- Pd1 Pt2 Sr6 (P-31m): DFT-r2SCAN absorption cross section per unit volume of a small sphere in water from 400 to 700 nm 39 μm²/μm³, absorption cross section per unit volume of a small sphere in water from 700 to 1350 nm 8.0 μm²/μm³
- P3 Sb1 Se2 Y6 (C2/m): DFT-r2SCAN absorption cross section per unit volume of a small sphere in water from 400 to 700 nm 10 μm²/μm³, absorption cross section per unit volume of a small sphere in water from 700 to 1350 nm 15 μm²/μm³
- Ca1 Cu1 Ga2 Pt1 (P4/nmm): DFT-r2SCAN absorption cross section per unit volume of a small sphere in water from 400 to 700 nm 25 μm²/μm³, absorption cross section per unit volume of a small sphere in water from 700 to 1350 nm 3.8 μm²/μm³
- Ca7 Ge1 N2 Sn2 (Cmmm): DFT-r2SCAN absorption cross section per unit volume of a small sphere in water from 400 to 700 nm 12 μm²/μm³, absorption cross section per unit volume of a small sphere in water from 700 to 1350 nm 3.6 μm²/μm³